With r2SCAN+rVV10, we obtain for MnAlSb2O6 (space group P-1, #2) a D_calc of 4.89 g/cc and an E_coh per atom of 5.06 eV per atom.

Calculations on ZrTl3 (space group Pm-3m, #221) with DFT (r2SCAN) yield a D_calc of 12.00 g/cc, a signed distance to the hull of all other phases (positive above) of 138 meV atom⁻¹, an E_coh per atom of 2.92 eV per atom and a total DOS at the Fermi energy of 0.45 per eV per atom.

Measurements on MnSeO4 (Cmcm) find a density of 4.175 g/cm³ (α, NiSO4 type, X-ray density). Calculations on MnSeO4 (space group Cmcm) with r2SCAN+rVV10 yield a D_calc of 4.28 g/cc, a signed distance to the hull of all other phases (positive above) of 218 meV atom⁻¹ and an E_coh per atom of 4.16 eV per atom.

Calculations on TlLaS2 (space group R-3m) with r2SCAN+rVV10 yield a D_calc of 5.86 g/cc, a signed distance to the hull of all other phases (positive above) of 8 meV atom⁻¹ and an E_coh per atom of 4.92 eV per atom.

With r2SCAN+rVV10, we obtain for Tl3Ti3I14 (space group P-1, #2) a D_calc of 5.58 g/cc, a signed distance to the hull of all other phases (positive above) of 57 meV atom⁻¹ and an E_coh per atom of 2.89 eV per atom.

With r2SCAN+rVV10, we obtain for RbPbCl3 (space group Cmcm) a D_calc of 4.46 g/cc and an E_coh per atom of 3.33 eV per atom.

With DFT (r2SCAN), we obtain for RaSrSnO4 (space group Aem2, #39) a D_calc of 7.25 g/cc, a signed distance to the hull of all other phases (positive above) of 32 meV atom⁻¹ and an E_coh per atom of 5.09 eV per atom.

Calculations on VMoCr2Ge (space group R3m, #160) with DFT (r2SCAN) yield a D_calc of 7.95 g/cc, an E_coh per atom of 4.35 eV per atom and a total DOS at the Fermi energy of 0.052 per eV per atom.

With DFT (PBE), we obtain for CuBr2Cl4 (space group C2/m, #12) a D_calc of 2.03 g/cc, a signed distance to the hull of all other phases (positive above) of 49 meV atom⁻¹ and an E_coh per atom of 1.96 eV per atom.

In the lab, CuFeSe2 (eskebornite, Pm-3m) shows a density of 5.35 g/cm³ (directly measured). With r2SCAN+rVV10, we obtain for copper iron selenide (space group Pna21, #33) a D_calc of 5.52 g/cc and an E_coh per atom of 3.95 eV per atom.

Calculations on ordered Cs1.5Rb0.5NiO3 (space group Pm, #6) with r2SCAN+U yield a D_calc of 4.47 g/cc and a signed distance to the hull of all other phases (positive above) of 96 meV atom⁻¹.

Calculations on rubidium tetrafluoroferrate(III) (space group P4/mbm, #127) with DFT (r2SCAN) yield a D_calc of 3.91 g/cc and an E_coh per atom of 4.30 eV per atom.